Simulation summary

CCSD(T)//ωB97M-V run on gas-phase reaction Ir(EtCp)(cod) + NH3 → Ir(NH2)(cod) + EtCpH, cod: 1,5-cyclooctadiene (remark: not checked against measurements; the saddle lies below the separated products; the barrier from the reactants' complex may be much higher) finished: one-step barrier height in enthalpy at 298 K with respect to the free reactants = 142.6 kJ/mol
PBE0-D3(BJ)//ωB97X-D3(BJ) run on ligand-exchange channel of the gas-phase PtCl2(CO)2 + SiH3N(CH3)2 reaction leading to Pt(N(CH3)2)Cl(CO)2 + SiH3Cl (remark: not checked against measurements) finished: activation enthalpy at 298 K relative to the separated reactants on the singlet surface = 43.5 kJ/mol
ωB97M-V//ωB97X-D3(BJ) run on gas-phase abstraction Ni(dmap)2 + OH → Ni(CH3N(CH3)CH2CH(CH2)O)(dmap) + H2O, dmap: 1-dimethylamino-2-propoxide (remark: this method missed its lab check on activation energies) finished: 298 K activation enthalpy for the doublet channel measured from the separated-reactant asymptote = -19.7 kJ/mol
PW6B95-D3(BJ)//ωB97X-D3(BJ) run on gas-phase protolysis Pt(CH3)2(cod) + CH3OH → Pt(CH3O)(CH3)(cod) + CH4, cod: 1,5-cyclooctadiene (remark: the same calculation in ωB97M-V missed its lab check on activation energies) finished: activation enthalpy at 298 K relative to the separated reactants on the singlet surface = 123.9 kJ/mol
CCSD(T)//PBE0-D3(BJ) run on gas-phase reaction AlHBr2 → AlBr + HBr (remark: the same calculation in ωB97M-V missed its lab check on main-group barriers) finished: activation enthalpy of an individual reaction step at 298 K = 271.4 kJ/mol
PW6B95-D3(BJ)//ωB97X-D3(BJ) run on gas-phase addition reaction of MoOCl3 with SiH4 giving Mo(SiH3)(OH)Cl3 (remark: not checked against measurements) finished: 298 K activation enthalpy for the doublet channel measured from the separated-reactant asymptote = 142.3 kJ/mol
CCSD(T)//PBE0-D3(BJ) run on gas-phase reaction ZnEtCl → ZnHCl + C2H4 (remark: not checked against measurements) finished: single-step barrier height in enthalpy at 298 K = 216.0 kJ/mol
ωB97M-V//ωB97X-D3(BJ) run on the gas-phase protolysis Si(CH3)3(N(CH3)2) + HCOOH → Si(CH3)3(OCHO) + HN(CH3)2 (remark: this method missed its lab check on activation energies) finished: activation enthalpy at 298 K relative to the separated reactants on the singlet surface = 5.8 kJ/mol
ωB97M(2)//PBE0-D3(BJ) run on gas-phase reaction InH2Br → InH + HBr (remark: not checked against measurements) finished: single-step barrier height in enthalpy at 298 K = 189.0 kJ/mol
r2SCAN-D4//PBE0-D3(BJ) run on gas-phase reaction YCp3 + H2O → YCp2(OH) + CpH (remark: not checked against measurements; the saddle lies below the separated products; the barrier from the reactants' complex may be much higher) finished: one-step barrier height in enthalpy at 298 K with respect to the free reactants = -6.8 kJ/mol
PW6B95-D3(BJ)//ωB97X-D3(BJ) run on the gas-phase reaction Si(CH3)3(OCH3) + cyclo[OSiH2OSiH2] → Si(CH3)3(OSiH2OSiH2OCH3), second reactant: a molecular model of a siloxane ring of two Si; surface modeled: silica (remark: not checked against measurements) finished: activation enthalpy at 298 K relative to the separated reactants on the singlet surface = 19.4 kJ/mol
r2SCAN-D4//ωB97X-D3(BJ) run on gas-phase abstraction Ru(C2H5)Cp(CO)2 + H → Ru(C2H4)Cp(CO)2 + H2 (remark: the same calculation in ωB97M-V missed its lab check on activation energies) finished: 298 K activation enthalpy for the doublet channel measured from the separated-reactant asymptote = -10.5 kJ/mol
PBE0-D3(BJ)//ωB97X-D3(BJ) run on gas-phase reaction H2O + Si(NH2)(OSiH3)3 → NH3 + Si(OH)(OSiH3)3, second reactant: a molecular model of an amino group on oxide; surface modeled: silicon oxynitride (remark: not checked against measurements) finished: activation enthalpy at 298 K relative to the separated reactants on the singlet surface = 80.0 kJ/mol
CCSD(T)//PBE0-D3(BJ) run on gas-phase reaction ZnCl(NEt2) → ZnHCl + EtN=CHMe (remark: not checked against measurements) finished: single-step barrier height in enthalpy at 298 K = 172.3 kJ/mol
CCSD(T)//ωB97X-D3(BJ) run on AlH(CH3)2 + CH3OH → Al(CH3O)(CH3)2 + H2 (gas-phase protonolysis) (remark: the same calculation in ωB97M-V missed its lab check on activation energies) finished: activation enthalpy at 298 K relative to the separated reactants on the singlet surface = -32.3 kJ/mol
ωB97M-V//ωB97X-D3(BJ) run on the gas-phase abstraction WOCl4 + H → WOCl3 + HCl (remark: this method missed its lab check on activation energies; strong spin-orbit coupling is left out) finished: 298 K activation enthalpy for the doublet channel measured from the separated-reactant asymptote = 10.5 kJ/mol